We ran DFT (r2SCAN) on a (101̄0) slab of Ga₄PtRu₃ (R3̄m) (6.1-Å-thick slab) and found that its WF is 4.60 eV.

We ran DFT (r2SCAN) on the (010) surface of CaAu3Sn3 (P21/m) (7.0 Å film) and found that its WF is 4.14 eV.

When a (100) slab of NiHf₂Si₂ (P4/mbm) (12.3-Å-thick slab) is calculated with DFT (PBEsol), the WF is 3.78 eV.

We ran hybrid DFT (HSE06) on a (110) slab of AlZrSc (I4mm) (11.1-Å-thick slab) and found that its WF is 3.62 eV.

When the (110) surface of Rh5Pt3 (P4/mmm) (3.8 Å film) is calculated with DFT (PBEsol), the WF is 5.66 eV.

We ran DFT (PBEsol) on a thin (110)-oriented layer of CuTiZr₂ (~11 Å thick, outermost Cu replaced by Au) and found that its WF is 4.04 eV.

When a (110) slab of CrWB₂ (I4₁md) (4.3-Å-thick slab) is calculated with hybrid DFT (HSE06), the WF is 4.74 eV.

We ran vdW-DF-cx on a (100) slab of Ga₂PtRhCa (P4/nmm) (8.5-Å-thick slab) and found that its WF is 4.16 eV.

We ran BEEF-vdW on a (111) slab of L12 Pd₃V (8.9-Å-thick slab) and found that its WF is 4.98 eV.

We ran vdW-DF on a (110) slab of Zn₄Cr (I4/m) (12.6-Å-thick slab) and found that its WF is 3.31 eV.

When a (100) slab of Ir₃VTi₄ (I4/mmm) (8.7-Å-thick slab) is calculated with DFT (r2SCAN), the WF is 4.40 eV.

We ran DFT (PBEsol) on a (101) slab of Co₃Si (I4/mcm) (6.0-Å-thick slab) and found that its WF is 4.99 eV.

When the (110) surface of ZrAg2In (Fm-3m) (4.7 Å film) is calculated with DFT (r2SCAN), the WF is 4.00 eV.

When the (100) surface of Cu8Se (I4/mmm) (3.9 Å film) is calculated with DFT (LDA) (remark: doubtful: the cells may differ in a second way, such as a distortion that only some of them made, so their differences needn't come from the stated change), the WF is 4.10 eV.

When a (11-20) film of MgZnIn (about 9 Å thick) is calculated with WC, the WF is 3.81 eV.

When a (100) slab of CoIr (Pnma) (9.1-Å-thick slab) is calculated with r²SCAN+rVV10, the WF is 5.07 eV.